DFT results

## Pd4AgGaP (space group P4/mmm, #123), on the lattice of Pd4CuGaP
r2SCAN meta-GGA results
mean nearest-neighbor separation: 2.491 Å
mean distance d_avg of the 12 nearest atoms from the Ag site: 2.740 Å

## VWSe2Te2 (space group P3m1, #156), on the lattice of TaWSe2Te2
r2SCAN+rVV10 results
mean nearest-neighbor separation: 2.594 Å
mean distance d_avg of the 6 nearest atoms from the V site: 2.607 Å

## ReB2-type RuB2 (space group P63/mmc), +2% uniaxial strain along [0001], other dimensions held
r2SCAN meta-GGA results
mean nearest-neighbor separation: 1.974 Å
smallest first-neighbour distance of ruthenium: 2.230 Å
maximum distance from Ru to its first-shell neighbors: 2.230 Å

## NiRhAl2 (space group R3m, #160), on the lattice of NiAgAl2
r2SCAN meta-GGA results
mean nearest-neighbor separation: 2.499 Å
mean distance d_avg of the 12 nearest atoms from the Rh site: 2.724 Å

## SrYNO (space group P4/mmm), on the lattice of CaYNO
HSE06 hybrid DFT results
mean nearest-neighbor separation: 2.417 Å
mean distance d_avg of the 6 nearest atoms from the Sr site: 2.423 Å

## rhombohedral WS2, +1% uniaxial strain along [11-20], other dimensions held
r2SCAN+D3(BJ) results
mean nearest-neighbor separation: 2.404 Å
smallest first-neighbour distance of tungsten: 2.404 Å
maximum distance from W to its first-shell neighbors: 2.411 Å

## TaNi6Cd (space group P4/mmm, #123), on the lattice of TaNi6In
r2SCAN meta-GGA results
mean nearest-neighbor separation: 2.552 Å
mean distance d_avg of the 12 nearest atoms from the Cd site: 2.621 Å

## LaHS2 (space group P21/m, #11), -3% uniaxial strain along [100], other dimensions held
HSE06 hybrid DFT results
mean nearest-neighbor separation: 2.084 Å
smallest first-neighbour distance of hydrogen: 1.340 Å
maximum distance from H to its first-shell neighbors: 1.340 Å